Mn3Sr2Sb2O2 (I4/mmm), temp. 600 K
functional: r²SCAN
remark: metallic, and in good metals electrons carry most of the heat; the lattice part leaves out scattering by electrons, so may be too high
κ_L along a: 1.8 W/(m K)
lattice thermal conductivity along [010]: 1.8 W/(m K)
LTC along the c-axis: 0.96 W/(m K)

lanthanum oxyselenide (La2O2Se) (P6_3/mmc), temp. 300 K
functional: r²SCAN
lattice contribution to the thermal conductivity: 8.8 W/(m K)
isotope-pure lattice thermal conductivity (LTC): 9.0 W/(m K)
κ_ph with boundary scattering for 100 nm grains: 5.6 W/(m K)
lattice thermal diffusivity: 5.0 mm²/s
isochoric volumetric heat capacity: 1.78 MJ/(m³ K)
anharmonic phonon linewidth as a percentage of phonon frequency (weighted by heat capacity): 1.7

InCoLa2O6 (P2_1/c), temp. 600 K
functional: r2SCAN+U
lattice contribution to the thermal conductivity: 2.3 W/(m K)
isotope-pure lattice thermal conductivity (LTC): 2.3 W/(m K)
κ_ph with boundary scattering for 100 nm grains: 2.0 W/(m K)
lattice thermal diffusivity: 0.75 mm²/s
isochoric volumetric heat capacity: 3.12 MJ/(m³ K)
anharmonic phonon linewidth as a percentage of phonon frequency (weighted by heat capacity): 5.5

h-indium manganite (P6_3cm), temp. 600 K
functional: r2SCAN+U
κ_L along a: 2.8 W/(m K)
lattice thermal conductivity along [010]: 2.8 W/(m K)
LTC along the c-axis: 3.7 W/(m K)